DFT results

compound, symmetry, system, method, remark, result, experiment
As2O3, C2, -, r²SCAN+rVV10, -, theoretical widest gap in the density of states around EF 3.722 eV; theoretical gap between the highest occupied and lowest unoccupied levels 3.722 eV, As2O3 (phase not stated): band gap = 4.0 eV
MgO2, Pa-3, "Se(O), substituted fraction x = 1/32", PBEsol, -, substitution energy E_sub 3.1 eV, -
Hf4SnAsN2, P-6m2, "neutral V(Hf) (site 2 of 2), 32-atom host supercell", PBEsol, doubtful, mean density of states in a window of roughly ±0.4 eV centred on EF 0.336 states/eV per atom, -
FrCuF3, I4/mcm, -, PET-MAD-S 1.6 (machine-learned potential), -, cell volume per atom 17 Å3/atom, -
Sc6BiO12, R-3, "(11-20) surface, 9.4 Å slab", HSEsol, -, mean density of states in a window of roughly ±0.2 eV centred on EF 0.408 states/eV per atom, -
MgTi2O4, Fd-3m, "Ni(Ti), 12.5% Ni doping", r2SCAN, -, unit-cell parameter a 8.468 Å; average bond length at the dopant site (6 nearest neighbors) 2.082 Å; change in average atomic volume 0.461 %, -
VCo3, Pm-3m, "Ru(V), substituted fraction x = 1/8", r²SCAN+SOC, -, substitution energy E_sub 2.0 eV, -
Ca2PdAu, Cmmm, -, SevenNet-0 (machine-learned potential), -, compression modulus 51 GPa, -